Calculated properties

With AM05, we obtain for Sn replacing Al (Sn_Al) (4-fold site) in a sheet of CuAl₂S₄ (1 of 8 replaced) (remark: doubtful) an E_vac − EF of 6.59 eV. Calculations on the (001) surface plane of monoclinic PtCu₂Al₂ (C2/m) (17.8 Å thick film) with DFT-PBE yield an E_vac − EF of 3.78 eV. With DFT-r2SCAN, we obtain for the (010) surface of Ti2CSi (Pmc21) (14.1 Å film) an E_vac − EF of 4.31 eV. With rSCAN, we obtain for the (101) surface plane of bct Sn (I4/mmm) (11.0 Å thick film) an E_vac − EF of 4.23 eV. In experiments on Sn (I41/amd), the work function is 4.38 eV (average of many determinations). With DFT-r2SCAN, we obtain for the (0001) surface plane of hexagonal NbSi₂ (11.0 Å thick film) an E_vac − EF of 4.05 eV. When NbSi2 (P6222) is measured, the work function is 4.2 eV. Calculations on a film with its surfaces parallel to the (001) planes of TiSi₂ (thickness t ≈ 11 Å) with SCAN yield an E_vac − EF of 3.80 eV. With DFT-PBE, we obtain for the (110) surface plane of cubic Ni₂Si (Fm3̄m) (16.9 Å thick film) an E_vac − EF of 4.83 eV. As measured, Ni2Si (Pnma) has a work function of 4.94 eV. With DFT-r2SCAN, we obtain for the (010) surface plane of monoclinic TiNbSiGe (Cm) (7.2 Å thick film) an E_vac − EF of 4.20 eV. Calculations on the (010) surface of W2MoGe2Si4 (Imm2) (9.8 Å film) with DFT-r2SCAN yield an E_vac − EF of 4.90 eV. Calculations on the (112̄0) surface plane of trigonal CaAl₂Ge₂ (P3̄m1) (6.3 Å thick film) with PBEsol+D3(BJ) (remark: doubtful) yield an E_vac − EF of 4.08 eV. With DFT-r2SCAN, we obtain for the (110) surface plane of cubic ScGa (Pm3̄m) (4.7 Å thick film) an E_vac − EF of 3.63 eV. With revPBE, we obtain for the (110) surface plane of L10 PtZn (10.2 Å thick film) an E_vac − EF of 4.52 eV. Calculations on the (100) surface plane of tetragonal MoGeSi (I4mm) (6.6 Å thick film) with DFT-PBEsol yield an E_vac − EF of 4.70 eV. Calculations on the (110) surface of HfTa2Mo2C5 (C2/m) (8.9 Å film) with DFT-PBE yield an E_vac − EF of 3.96 eV. Calculations on the (010) surface of RuCuBC (Amm2) (7.0 Å film) with rev-vdW-DF2 yield an E_vac − EF of 5.09 eV. Calculations on the (001) surface of SnGe (Pmma) (12.5 Å film, hydrogen-capped) with rVV10 yield an E_vac − EF of 4.82 eV. With DFT-PBE, we obtain for the (101̄0) surface plane of hexagonal NbC (P6₃/mmc) (10.7 Å thick film) an E_vac − EF of 3.54 eV. In the lab, NbC (Fm-3m) shows a work function of 3.8 eV. With DFT-PBE, we obtain for the (010) surface plane of orthorhombic TiMo (Cmmm) (11.7 Å thick film) an E_vac − EF of 4.57 eV. Calculations on an atomically thin sheet of WMoAs₂I₂ with DFT (LDA) (remark: doubtful) yield an E_vac − EF of 3.40 eV. With DFT-PBE, we obtain for the (100) surface plane of tetragonal CaBeTiPb₂ (P4/nmm) (9.0 Å thick film) an E_vac − EF of 3.45 eV. With DFT-PBEsol, we obtain for the (101̄0) surface plane of hexagonal ZrN (P6₃/mmc) (5.5 Å thick film) an E_vac − EF of 3.92 eV. As measured, ZrN (Fm-3m) has a work function of 3.9 eV. Calculations on the (110) surface plane of cubic TaNb (Pm3̄m) (11.6 Å thick film) with DFT-PBEsol yield an E_vac − EF of 4.72 eV. With DFT-PBE, we obtain for the (110) surface of RhPd (P4/mmm) (11.5 Å film) an E_vac − EF of 5.08 eV. Calculations on the (100) surface plane of tetragonal ThCoSi₃ (I4mm) (6.2 Å thick film) with r2SCAN+rVV10 yield an E_vac − EF of 3.99 eV. Calculations on the (112̄0) surface plane of hexagonal WN₂ (P6̄m2) (4.3 Å thick film) with DFT-PBEsol yield an E_vac − EF of 3.80 eV. Calculations on the (010) surface plane of orthorhombic Ni₂GeSi (Pmn2₁) (10.7 Å thick film) with WC yield an E_vac − EF of 4.73 eV. Calculations on the (101̄0) surface plane of hexagonal TiPdGe (P6̄2m) (9.5 Å thick film) with DFT-PBEsol yield an E_vac − EF of 4.53 eV. With DFT-PBEsol, we obtain for the (001) surface of SrSi2 (P4332) (8.2 Å film) an E_vac − EF of 3.56 eV. Calculations on the (001) surface plane of monoclinic Al₂Cu (C2/m) (13.5 Å thick film) with DFT-PBE yield an E_vac − EF of 4.08 eV. Calculations on the (001) surface plane of monoclinic Cr₃S₄ (10.8 Å thick film) with DFT-PBE yield an E_vac − EF of 5.20 eV. Calculations on the (101̄0) surface plane of trigonal TiAl (P3̄m1) (5.1 Å thick film) with DFT (LDA) yield an E_vac − EF of 4.35 eV. With DFT-PBEsol, we obtain for the (100) surface of RuCoGeSi (P21) (9.2 Å film) (remark: doubtful) an E_vac − EF of 4.37 eV.